Calculations on Al3CuNiPdZr3 (space group P-6) (biaxial ε_∥ = -0.75%, (11-20) plane) with r2SCAN+rVV10 yield an average volume per atom of 16.4 Å³ per atom.
Calculations on SnCu2O4 (space group C2/m) with DFT (r2SCAN) yield an average Cu-site bond length (4 nearest neighbors) of 1.939 angstrom.
With DFT (LDA), we obtain for TaHfC2 (space group C2/m) an average volume per atom of 11.3 Å³ per atom.
Calculations on Nb2Ru3IrCo2 (space group Pmm2) with DFT-PBEsol yield an average volume per atom of 13.5 Å³ per atom.
Calculations on Sn3HfSSe7 (space group Cm) with rVV10 yield an average volume per atom of 26.6 Å³ per atom.
Calculations on Al2CdO4 (space group Imma) (+4.5% biaxial strain in (001), no Poisson relaxation) with hybrid DFT (HSE06) yield a calculated minimum direct band gap of 3.237 eV, an orientationally averaged effective hole mass (harmonic average) of 1.094 m_e, a strain energy of 48.45 meV atom⁻¹ and an average in-plane stress (tensile positive) of 14.68 GPa.
Calculations on Al5NiWTa (space group Pmm2) with optPBE-vdW yield an average volume per atom of 15.1 Å³ per atom.
With SOGGA, we obtain for Ni2Fe5Mn (space group I4/mmm) a near-Fermi-level density of states (DOS, window half-width ≈ 0.4 eV) of 1.264 states/eV per atom, a spin polarisation in the vicinity of the Fermi level of -30.96 % and a largest local magnetic moment (spin contribution) of 2.642 μB.
Calculations on TcMnF6 (space group Fm-3m) (FM state) with WC yield a largest local magnetic moment (spin contribution) of 4.498 μB.
When TaS2 (phase not stated) is measured, the formation enthalpy is -84.6 kcal/mol, or -1.22 eV/atom (298 K). With vdW-DF-cx, we obtain for 6R-TaS2 (remark: doubtful: it includes the strain energy of another functional's geometry) an E_f of -1.31 eV/atom.
With SevenNet-l3i5+D3(BJ) (machine-learned potential), we obtain for Al2LaScO6 (space group P-3m1) an average volume per atom of 11.8 Å³ per atom.
Calculations on C22H18N4O6S2 (space group P21/c) with HSE06+D3 yield a calculated band-gap energy of 2.08 eV.